DFT results

r2SCAN+U run on pyrophanite (TiMnO₃) (space group R-3) finished: elastic shear modulus = 69 GPa, modulus of elasticity in tension = 183 GPa
r2SCAN, static, by perturbation theory run on (PH4)Br·3HF (space group R3) finished: powder average of the second-order non-linear coefficient d at zero frequency = 2.77 pm/V, static SHG d_max (parallel polarizations) = 4.08 pm/V
HSEsol, of the electrons alone, at long wavelengths run on wurtzite ZnTe finished: optical anisotropy Δn = 0.026, refractive index = 2.705 [measured: ZnTe (F-43m): refractive index = 3.1 (single crystal, at 590 nm)]
DFT (r2SCAN) run on Au₃Cs (space group P-62m) finished: intermediate-to-maximum principal plasma frequency ratio = 1, solar absorption efficiency of a flat surface = 41 %, light transmittance τv of a layer of thickness 10 nm under daylight illumination = 67 %, negative of the ratio of the real to the imaginary part of the permittivity at 633 nm = 0.98, reflectance (633 nm) = 50 %, reflectance difference between polarizations at 633 nm = 58 points
DFT (r2SCAN) run on (001) ordered Mg₀.₅Zn₀.₅SiN₂ surface (space group P2₁) finished: surface energy γ = 2.2 J m-2
DFT (r2SCAN) run on Mo₂Al₂BiSmO₁₂ (space group P2₁) finished: E_form = -2.6 eV/atom
hybrid DFT (HSE06) run on Al₃MnSb₃Se (space group R3m) finished: maximum local moment m_max = 4.48 μB, magnetic polarization J = 0.00 T, FM stabilisation energy against the most favourable competing order = -49 meV per magnetic atom
DFT (r2SCAN) run on BeAs₂O₆ (space group P4₂/mnm) finished: ρ_calc = 5.53 g/cc, E_hull (compound itself excluded from the hull) = 81 meV per atom, cohesive energy = 4.50 eV/atom